First-principles data

In the lab, SiO2 (amorphous) shows an ionisation energy of 9.4 eV. The (101) surface of stishovite (SiO2) (space group P42/mnm) (9.0 Å film) was studied in PBE+D4, where its ionization energy equals 7.22 eV.
A substitutional gallium impurity at the silicon site in ordered CdGe0.5Si0.5O3 (space group R3) (1 in 4) was studied in WC, where its net spin magnetisation per cell equals 1 μB and its maximum site-projected spin moment equals 0.081 μB.